r²SCAN+rVV10 predicts that the reaction Si-O + NH3 → Si-NH2 + H-O of one molecule with one Si-O bond in porous organosilica glass (SiCOH) with Me/Si = 2/3 (simulation cell: Si27C18O45H54) (representative scissile bond of 1.63 Å, attacked Si center 4-fold coordinated by O, departing O 2-fold by Si with a bond angle of 137°) (remark: barely checked against measurements; the glass is a bond-switching model; probably about 0.2 eV too low, to judge by coupled cluster on molecules) has a transition state energy E_TS (referenced to the free gas and pristine glass) of 1.53 eV and a transition-state energy above the molecule's lowest state beside the bond of 1.39 eV.
HSE06 on r²SCAN+rVV10 geometries gives La-substituted polar orthorhombic ZrO2 with La on 6.25% of cation sites, having compensating vacancies on 1.56% and uncompensated vacancies on 1.56% of its O sites (0 GPa, one Zr30La2O62 quasirandom supercell, spatially uniform +P to −P switching, cross-plane oxygen motion through Pbcm) (remark: not checked against measurements; an electronic state is unsure; a structure wasn't relaxed in its final electronic state; sensitive to the k-mesh or electronic state) a barrier height for polarization switching of 135.3 meV per formula unit.
PBEsol (partly with r²SCAN force constants) + T-matrix and Boltzmann transport predicts that As at the B position in zinc blende boron phosphide (charge-neutral) (remark: the same calculation in r2SCAN missed its lab check; rough, as it's largely extrapolated to long waves; rough, as its electronic state depends on the k-points) has a lattice thermal conductivity at room temperature for a defect concentration of 1 × 10²¹ cm⁻³ of 42.2 W m⁻¹ K⁻¹.
transition-state theory on r²SCAN+rVV10 gives the reaction SiCl4 → SiCl3* + Cl* (opening one of the surface's Si-O bonds) on dried a-SiO2 with strained, exposed Si sites and 1.4 free OH/nm² (in-plane cell area 1.45 nm², pressure of the gas 10 Pa) (remark: this method missed its lab check on sticking probabilities; one patch of a glass that a learned potential made; the slab has a lower form) an Arrhenius activation energy for reaction from the adsorbed state (250 °C) of 0.64 eV, a log10 of the pre-exponential factor for the reaction from the adsorbed state in s⁻¹ at 250 °C of 11.7, a common logarithm of the forward reaction rate coefficient (per second, from the adsorbed state) at 250 °C of 5.6, a log10 of the rate constant of the reverse reaction in s⁻¹ at 250 °C of -1.8 and a log10(forward TOF / s⁻¹) at 250 °C, without the back reaction of -1.7.
DFT-HSE06 gives Cu2KSe2 (I4/mmm) (r2SCAN lattice parameters and atomic positions) an a-axis ρ₀λ figure of merit in the constant-mean-free-path approximation of 17.5 ×10⁻¹⁶ Ω m², a c-axis ρ₀λ figure of merit in the constant-mean-free-path approximation of 155 ×10⁻¹⁶ Ω m² and a resistivity times electron mean free path (same λ for all states, from the directional mean of the conductivity) of 24.8 ×10⁻¹⁶ Ω m².
PBE0-D3(BJ)//ωB97X-D3(BJ) gives the gas-phase dissociation SnCl4(py) → SnCl3(py) + Cl (py: pyridine) (remark: not checked against measurements) a D_0 of 3.29 eV.
RPBE on rescaled r²SCAN geometries gives the Ti-N pair (Ti on Al's site and interstitial N) in Al (Fm-3m) (108-site supercell, 4.34 Å apart, sharing 1 host neighbour, N beside 4 Al) (remark: not checked against measurements; takes r2SCAN's k-mesh correction, which is too large for this functional; the interaction reaches far, so further shells and periodic images may matter) an E_b (positive if bound) of 0.134 eV.
B2GP-PLYP-D3(BJ)//ωB97X-D3(BJ) predicts that gaseous InH2(OiPr) (name: dihydrido(isopropoxo)indium) (remark: not checked against measurements) has a first vertical ionization energy of 9.42 eV, a first adiabatic ionization energy of 8.65 eV, a vertical first electron affinity of 0.09 eV, an adiabatic electron affinity of 0.66 eV and a first VDE of the corresponding monoanion of 1.52 eV.
HSE06 on r²SCAN geometries gives a Zn atom (bonded to 4 O; 3.18 Å from the defect) at interstitial H (charge -1; as H on metal; nearest metals Ga at 1.6 Å, In at 2.2 Å, Zn at 3.2 Å, Zn at 3.3 Å and Zn at 3.3 Å) in amorphous In-Ga-Zn oxide (In:Ga:Zn = 3:1:2) (remark: such values missed their lab check; a learned potential made the glass; usually not the lowest form at this charge) a ⁶⁷Zn quadrupolar coupling constant C_Q of -7.4 MHz.
a collision-limit estimate on ωB97M-V//PBE0-D3(BJ) gives the gas-phase reaction BiMe2(hmds) → BiMe2 + hmds (hmds: bis(trimethylsilyl)amido) (remark: not checked against measurements) an upper bound on log10(k∞/s⁻¹) at 200 °C of -6.8, an upper bound on log10(k∞/s⁻¹) at 300 °C of -2.0 and an upper bound on log10(k∞/s⁻¹) at 400 °C of 1.3.
DFT-r2SCAN predicts that a Zn atom (bonded to 4 O; 3.18 Å from the defect) at interstitial H (charge +1; as a hydroxyl; nearest metals Zn at 2.2 Å, Zn at 2.4 Å, Zn at 2.5 Å, Ga at 2.5 Å and In at 2.7 Å) in a-In–Ga–Zn–O with cation ratio In:Ga:Zn = 1:1:2 (remark: not checked against measurements; a learned potential made the glass; without the cell's charged background, about 0.2 eV higher per unit of positive charge; with the core hole its sign may differ) has an initial-state ΔBE(Zn 1s) vs. the Zn mean in the defect-free film of 0.04 eV and an initial-state zinc 1s core-electron binding energy minus that of the same atom without the defect of 0.34 eV.
a mean-field microkinetic model on optB88-vdW//rev-vdW-DF2 (worse than guessing on published processes) gives thermal atomic layer deposition of Mo3Si from MoCl4, followed by SiHCl3 and then H2, on the Si-terminated Mo3Si(110) surface (doses: 10 Pa for 2 s then 100 Pa for 10 s then 100 Pa for 10 s, with 5 s purges) (remark: this model missed its lab check; some by-products' volatility is assumed) a T_min of the ALD window (scan range 50–400 °C) of 125 °C and an upper temperature limit of the ALD window (scanned from 50 to 400 °C) of 150 °C.
PBEsol ΔSCF on r²SCAN+rVV10 geometries predicts that an O atom (in C4H10AlO; bonded to C and Al, and to Si of the surface) of reacted AlMe2(OiPr) (split into C4H10AlO (on Si) and CH3 (on Si)) on clean (100) surface of silicon with p(2×2) ordering of buckled dimers (areal coverage of 0.85 per square nanometer) (remark: not checked against measurements; other products may be lower) has a chemical shift ΔE_b of the O 1s photoelectron line, taking O attached to C and Al in gas-phase AlMe₂(OiPr) as zero of 1.23 eV.
DFT-r2SCAN gives Ta at the Sn position in rutile tin dioxide (P42/mnm) (in the q = +1 charge state) (remark: such values missed their lab check) an initial-state ΔE_B(O 1s) w.r.t. perfect crystal (avg. of 2 atoms at r = 2.0 Å from defect center, lower-valued of 2 site types at this r) of 0.59 eV, an initial-state O 1s core-level binding energy shift relative to the pristine crystal, averaged over 4 atoms at 2.0 Å from the defect center (higher value of 2 inequivalent site types at that distance) of 0.66 eV and an initial-state contribution to the O 1s XPS binding-energy shift from the pristine crystal, averaged over 4 atoms 3.6 Å from the defect centre of 0.30 eV.
DFT-HSE06 predicts that a H interstitial defect adjacent to a vacant N site in beta-silicon nitride (P63/m) (charge -1, spin 1/2, on the N site with 3 Si at a mean 1.74 Å, about C1 symmetry, nucleus: N with 3 Si at 1.73 to 1.77 Å, 1.77 Å from the atom with the most spin) (remark: this charge is never the stable one) has a spin-up minus spin-down p occupation in the atom's PAW sphere of 0.030 electrons.
DFT-r2SCAN predicts that O vacancy near the amorphous Al2O3/amorphous InGaZnO4 interface (1.2 Å into the amorphous Al2O3 from interface 1, total charge +2, reaction: H in the O vacancy + H on a nearby anion → the vacancy + H2) (remark: one path at one site in one model; may include a change elsewhere in the stack; not checked against measurements) has an E_TS − E_IS of 1.10 eV, a back-reaction barrier, E_b,rev of 0.05 eV and an E_FS − E_IS of 1.06 eV.
DFT-HSE06 predicts that N on O's site in amorphous In2O3 (mean over 5 sites with 4 In around the defect's anion, Fermi level at the conduction band minimum, against ½N2 and ½O2) (remark: a learned potential made the glass; not checked against measurements, and a related check on crystals missed; a single hole may be bound too weakly) has a defect formation energy E^f[X^q] for q = 0 of 4.99 eV.
r²SCAN-D4//ωB97X-D3(BJ) predicts that the gas-phase bond fission of SbCl5 yielding SbCl4 + Cl (remark: not checked against measurements) has a D_0 of 2.31 eV.
HSE06 on r²SCAN geometries gives an In atom (bonded to 5 O; 3.24 Å from the defect) at interstitial H (charge +1; as a hydroxyl; nearest metals Ga at 2.5 Å, In at 2.7 Å, Zn at 3.0 Å, In at 3.2 Å and Ga at 3.6 Å) in a-InGaZnO4 model prepared by cooling at 270 K/ps (remark: such values missed their lab check, which had only other elements; a learned potential made the glass) a ¹¹⁵In quadrupolar coupling constant C_Q of 321 MHz.
harmonic transition-state theory on r²SCAN+rVV10//rev-vdW-DF2 gives CHNH2* → NH2* + CH* on the Mo/N-terminated β-Mo2N(001) surface (remark: the same calculation in rev-vdW-DF2 missed its lab check on barriers) a log10 k_f(200 °C) in s⁻¹ of 8.3, a log10 k_f(300 °C) in s⁻¹ of 9.2, a log10 k_f(400 °C) in s⁻¹ of 9.9 and a log₁₀(k_−1/s⁻¹), reverse step, per site with θ = 1 for each reacting adsorbate, T = 300 °C of -2.7.
r²SCAN+rVV10 gives the reaction Y-O + H2O → Y-OH + H-O of one molecule with one Y-O bond in vitreous Y2Si2O7 (one representative bond of length 2.31 Å between the attacked Y (bound to 7 O) and the departing O (bound to 1 Si and 2 Y, at 87° and 127° to the bond)) (remark: this method missed its lab check on reaction energies; a learned potential made the glass; other bonds change too; the search is unsure in glasses with a metal; the attacked bond doesn't fully break) a ΔE_rxn (vs. free molecule + empty glass, negative = favourable) of -0.03 eV.
transition-state theory on r²SCAN-D4//PBE0-D3(BJ) predicts that the gas-phase reaction Te(NiPr2)2 → Te(NHiPr)(NiPr2) + propene (remark: not checked against measurements) has a base-10 logarithm of the high-pressure limiting rate constant (in s⁻¹) at 200 °C of -13.4, a base-10 logarithm of the high-pressure limiting rate constant (in s⁻¹) at 300 °C of -8.8 and a base-10 logarithm of the high-pressure limiting rate constant (in s⁻¹) at 400 °C of -5.5.
RPBE//rev-vdW-DF2 predicts that the reaction RhCl(CO)2(g) + 4/3 Al(CH3)3(g) → RhAl(s) + 1/3 AlCl3(g) + 2 CO(g) + 4 CH3(g) (remark: this method missed its lab check, putting depositions too far uphill) has a ΔE_rxn (electronic) of 4.39 eV, a ΔG_rxn (200 °C, each gas at 1 bar) of 1.59 eV, a ΔG_rxn (300 °C, each gas at 1 bar) of 1.09 eV and a ΔG_rxn (400 °C, each gas at 1 bar) of 0.60 eV.
HSE06 on r²SCAN geometries gives an O atom (bonded to 3 Ga at 1.81 to 1.91 Å) in amorphous-phase Ga2O3 (undefected host, quenched structure no. 1) (remark: such values missed their lab check; a learned potential made the glass) a ¹⁷O quadrupolar coupling constant C_Q of 5.88 MHz.
ωB97M-V//ωB97X-D3(BJ) gives gaseous CHFI (name: fluoroiodomethyl radical) an energy change on structural relaxation of the cation after vertical ionization of -0.62 eV and a ΔE for anion relaxation from the neutral equilibrium structure of -1.11 eV.
ωB97M-V//ωB97X-D3(BJ) gives the gas-phase dissociative ionization e⁻ + Hf(vinyl)4 → Hf(vinyl)3⁺ + C2H3 + 2 e⁻ (remark: not checked against measurements) a thermodynamic threshold energy at 0 K of 9.34 eV.
LC-ωPBE-D3(BJ)/SMD//B3LYP-D4 gives the reaction H2O2 + Zn(OH)(OSn(OH)3)(H2O)2 → Zn(OH)(OOH)(H2O)2 + Sn(OH)4 in water (in pure water, 1 M undissociated molecules, continuum solvation only) (remark: checked against only a few measurements) a free energy of reaction ΔG_r (T = 25 °C) of 4.1 kJ/mol.
r²SCAN+rVV10 predicts that La,Al-codoped t-ZrO2 (P42/nmc) with 3.12% La and 3.12% Al on the cation sublattice and 1.56% of O sites vacant for charge compensation (0 GPa, Zr30LaAlO63 quasirandom supercell, single configuration) (remark: not checked against measurements) has a shortest cell edge in the pseudocubic setting of 5.095 angstrom, a length of the middle pseudocubic axis of 5.100 angstrom and a longest pseudocubic lattice parameter of 5.195 angstrom.
DFT-r2SCAN gives interstitial O in amorphous In-Ga oxide (In:Ga = 1:5) (charge -1, with O bonded to Ga at 2.06 Å, Ga at 2.06 Å, Ga at 2.20 Å) (remark: a learned potential made the glass) a net Bader charge of that oxygen atom of -0.90 e.
DFT-r2SCAN predicts that Cl on O's site next to Cl on O's site in alpha-Al2O3 (R-3c) (charge 0) (remark: such values missed their lab check, which had only other elements) has an initial-state Al 2p core-level binding energy shift relative to the pristine crystal for an atom 4.0 Å from the defect center of -0.88 eV.
ωB97X-D3(BJ) gives the reaction TaCl5(g) + Si2Cl6(g) → Ta(SiCl3)Cl4(g) + SiCl4(g) a ΔS_rxn at 298 K and 1 bar of -3.1 J/(mol K) and a ZPE contribution to the enthalpy of reaction of 0.7 kJ/mol.
harmonic transition-state theory on r²SCAN+rVV10//rev-vdW-DF2 gives CH3N(CH)CH3* → CH3N(C)CH3* + H* on Al/Ni-terminated NiAl(110) (remark: the same calculation in rev-vdW-DF2 missed its lab check on barriers) a log10 k_f(200 °C) in s⁻¹ of 7.9, a log10 k_f(300 °C) in s⁻¹ of 9.1, a log10 k_f(400 °C) in s⁻¹ of 10.0 and a log₁₀(k_−1/s⁻¹), reverse step, per site with θ = 1 for each reacting adsorbate, T = 300 °C of 5.0.